When the (010) face of monoclinic Cd2MgTe3 (Cc, #9) (outermost layer MgCdTe2, subsurface MgCdTe2, from the bulk band edges) is calculated with HSE06 hybrid DFT, the IP is 5.98 eV.
We ran r2SCAN meta-GGA on the (100) face of Wadsley–Roth Nb9O25V (outermost layer half a layer of O, subsurface NbO2, from the bulk band edges) and found that its IP is 7.57 eV.
When the (010) face of monoclinic Ba4Br2Si3 (P2_1/c, #14) (outermost layer Ba, subsurface Ba and Ba, from the bulk band edges) is calculated with r2SCAN+rVV10, the IP is 2.87 eV.
When the (10-10) face of trigonal BiHfO6Sb (P-31c, #163) (outermost layer half a layer of Bi2O4, subsurface HfSb, from the bulk band edges) is calculated with HSE06 hybrid DFT, the IP is 6.55 eV.
We ran HSE06 hybrid DFT on the (130) face of orthorhombic LaP6Si2 (Cmc2_1, #36) (outermost layer P, subsurface P and 3 P, from the bulk band edges) and found that its IP is 5.24 eV.
We ran HSE06 hybrid DFT on the (100) face of monoclinic Ba2O10P2U (C2/m, #12) (outermost layer O, subsurface Ba, from the bulk band edges) and found that its IP is 7.89 eV.
We ran r2SCAN+rVV10 on the (10-10) face of hexagonal AlK6Na3Sb4 (P6_3/mmc, #194) (outermost layer Na, subsurface Al, from the bulk band edges) and found that its IP is 2.94 eV.
We ran r2SCAN meta-GGA on the (10-1) face of monoclinic Ba2In2O5 (C2/c, #15) (outermost layer Ba2O2, subsurface In2O3, from the bulk band edges) and found that its IP is 3.44 eV.